Zr6IrSb2 [#157], neutral antisite Sb on the Zr sublattice (14-fold site), pure-element reservoirs, 27-atom supercell | SevenNet-0 (machine-learned potential) | energy of formation: -0.1 eV